Calculated properties

| Compound | Symmetry | Case | Theory | Remark | Result |
|---|---|---|---|---|---|
| CoPb2 | #140 | - | DFT (PBEsol) | - | cell volume per atom 20.1 Å3/atom |
| AlGaSSe2 | Imm2 | 1 + 1 superlattice | DFT (PBEsol) | - | strong-absorption onset (α = 10 μm⁻¹) 3.230 eV; reflectivity R(λ = 589 nm) 22.16 %; index of refraction at 589 nm 2.770; imaginary part of the refractive index at 589 nm 0.146; index of refraction at 193 nm 1.993; imaginary part of the refractive index at 193 nm 2.223 |
| Au2In2Sb | #164 | - | r2SCAN meta-GGA | - | enthalpy of formation -0.14 eV atom⁻¹ |
| SrLiCuO2 | #74 | (1+1) SL | HSE06 hybrid DFT | - | cell volume per atom 14.3 Å3/atom |
| MoWPt4Co2 | Amm2 | 1 + 1 superlattice | DFT (PBEsol) | - | average distance between W and its 12 nearest neighbours 2.686 Å |
| CdSSe2 | C2/m | - | HSE06 hybrid DFT | doubtful: it includes the strain energy of another functional's geometry | enthalpy of formation -0.01 eV atom⁻¹ |
| CaNiPdGeSi | #129 | (1+1) SL | MS-PBEl | doubtful: it includes the strain energy of another functional's geometry | enthalpy of formation -0.65 eV atom⁻¹ |
| HfNbCS | #187 | - | mBEEF | - | enthalpy of formation -1.13 eV atom⁻¹ |
| HfRhPdAg | Pmmm | - | r2SCAN meta-GGA | - | ρ_calc 12.86 g/cm³; mean NN distance 2.737 Å; unit-cell edge length a 3.702 Å; lattice parameter b 4.033 Å; c 4.288 Å; average distance between Hf and its 12 nearest neighbours 2.838 Å |
| BaPdRuSiGe | #21 | (2+2) SL | r2SCAN meta-GGA | - | enthalpy of formation -0.67 eV atom⁻¹ |
| Li2MnBr2Cl2 | #25 | (2+2) SL | PBEsol+DMFT | - | largest paramagnetic-state d-shell local moment at long times 4.858 μ_B; largest instantaneous d-shell moment m_inst 4.872 μ_B |
| MnCrB4 | #191 | (2+2) SL | DFT (PBEsol) | - | enthalpy of formation -0.35 eV atom⁻¹ |
| NiSnBiSb | #6 | (1+1) SL | DFT (PBEsol) | - | cell volume per atom 28.7 Å3/atom |
| Li2TaNbO4 | #187 | (3+3) SL | WC | - | calculated Eg 1.46 eV |
| Ni6MnBi | Fm-3m | 1 + 1 superlattice | PBEsol+SOC | - | DOS within ~0.4 eV of EF 0.942 states/eV per atom; maximum spin magnetic moment on a single atom 3.414 μ_B; magnitude of the largest atomic orbital magnetic moment 0.019 μ_B |
| Au3PdIn | #156 | - | PET-OMat-S (machine-learned potential) | - | cell volume per atom 20.3 Å3/atom |